{"compound": "Mg4IrPtAl2", "space_group": "P-6m2", "system": "Zn substituting for Pt, 1 in 4", "method": "r2SCAN", "ΔE_sub [eV]": 2.33}
{"compound": "B5N2P2As", "space_group": "I-4m2", "method": "r2SCAN+SOC", "calculated largest energy gap near the Fermi level [eV]": 0.439, "calculated gap between the highest occupied and lowest unoccupied levels [eV]": 0.439}
{"compound": "ZnCo2Y3", "space_group": "P4/mmm", "method": "LDA", "remark": "doubtful: it includes the strain energy of another functional's geometry", "formation energy [eV per atom]": -0.19}
{"compound": "MnPdPt3Zn3", "space_group": "Pmmm", "method": "r2SCAN", "volume [A^3/atom]": 14.3}
{"compound": "LaScNi2Ga2", "space_group": "P-3m1", "system": "(10-10) surface, 7.4 Å film", "method": "r2SCAN", "mean nearest-neighbour distance [angstrom]": 2.524, "film thickness (nucleus to nucleus) [angstrom]": 5.513, "closest atom–atom distance [angstrom]": 2.321}
{"compound": "Ba2FeTaO6 (barium iron tantalate)", "space_group": "P4/mmm", "system": "N on the O site (NO) (next to 2 Ta), 1/24 substitution", "method": "PBEsol", "remark": "not the ground state", "density of states N(E) averaged over approximately EF ± 0.4 eV [states/eV per atom]": 0.218, "spin polarization near the Fermi level [%]": -33.40, "max. atomic spin moment ms [Bohr magnetons]": 3.254}
{"compound": "VMoSr4O8", "space_group": "Cmmm", "system": "neutral native Sr interstitial (Sr(i)), 28-atom cell, μi = μi(pure element)", "method": "r2SCAN", "remark": "doubtful", "E_f [eV]": 3.73}
{"compound": "AlGa2AsTe3", "space_group": "Cm", "system": "(010) surface plane, t_film = 6.1 Å", "method": "HSE03", "electron affinity [eV]": 4.46}
{"compound": "HfCo2Si2", "space_group": "I4/mmm", "system": "Fe on the Si site (FeSi), 1/10 substitution", "method": "OFR2", "remark": "doubtful: it includes the strain energy of another functional's geometry", "ΔE_sub [eV]": 2.24}
{"compound": "ReMo2TaSe8", "space_group": "Pmm2", "method": "r2SCAN+D3(BJ)", "volume [A^3/atom]": 20.5}
{"compound": "Fe10Si", "space_group": "C2/m", "system": "(100) surface plane, t_film = 5.0 Å", "method": "HSE06", "remark": "doubtful: it includes the strain energy of another functional's geometry", "γ_surf [J/m2]": 2.08}
{"compound": "Al3Ni2Sc", "space_group": "P63/mmc", "system": "Cu on the Ni site (CuNi), 1/16 substitution", "method": "AM05", "remark": "doubtful: it includes the strain energy of another functional's geometry", "ΔE_sub [eV]": 0.89}
{"compound": "Zn6S2Se3Te", "space_group": "Cm", "system": "neutral S-on-Se antisite defect (SSe) (site 2 of 3), calculated in a cell of 36 atoms", "method": "r2SCAN", "mean outward relaxation of the nearest neighbours around the defect [angstrom]": -0.088, "largest host-atom relaxation distance [angstrom]": 0.098}
{"compound": "orthorhombic VCaO3", "space_group": "Pnma", "system": "Na on the vanadium site (Na(V)), 1/8 substitution", "method": "r2SCAN", "density of states N(E) averaged over approximately EF ± 0.4 eV [states/eV per atom]": 0.287}
{"compound": "Al2Cu3Au2", "system": "(001)-oriented slab, ~13 Å thick, indexed on the ordered crystal's axes", "method": "LDA", "density of states N(E) averaged over approximately EF ± 0.2 eV [states/eV per atom]": 0.372}
{"compound": "Mg4Cu5Zn", "space_group": "P4/mmm", "system": "(110) surface, 6.5 Å film", "method": "HSE06", "remark": "doubtful", "density of states N(E) averaged over approximately EF ± 0.2 eV [states/eV per atom]": 0.268}